DFT results

- cubic FeTiBa2O6 (space group Fm-3m): BEEF-vdW (remark: without LO-TO splitting) highest phonon wavenumber at q = 0 (without LO–TO splitting) 637 1/cm
- tetragonal Ni2CuMo (space group I-4m2): WC mean density of states in a window of roughly ±0.2 eV centred on E_F 1.036 states/eV per atom, ⟨v_F⟩ 2.169 10⁵ m/s
- cubic Ti3Si (space group Pm-3m): MS-B86bl atomic volume 16 Å³ per atom
- orthorhombic SiSeS (space group I212121): vdW-DF3-opt1 (remark: doubtful: it includes the strain energy of another functional's geometry) mixing energy relative to SiS2 and SiSe2 in the I-42d structure 6.760 meV per atom
- monoclinic LuYF2Cl4 (space group C2): r²SCAN-L atomic volume 20 Å³ per atom
- tetragonal ordered In0.25Ga0.5Al0.25P (space group P-4m2), -0.5% equibiaxial strain in (001): TM energy difference ΔE with respect to the unstrained lattice 0.448 meV per atom, mean in-plane stress σ_∥ (positive = tensile) -0.629 GPa
- tetragonal CoTa2 (space group I4/mcm): PBEsol 300 K lattice-scattering resistivity in the basal plane 38.42 μΩ cm, e-ph resistivity at room temperature (I ∥ c) 38.73 μΩ cm, EPC constant λ 0.442, electron mean free path (EMFP) at room temperature 3.488 nm
- monoclinic ordered In0.25Ga0.75S (space group Pm): PBEsol (remark: doubtful) hole effective mass (harmonic mean over directions) 0.618 m₀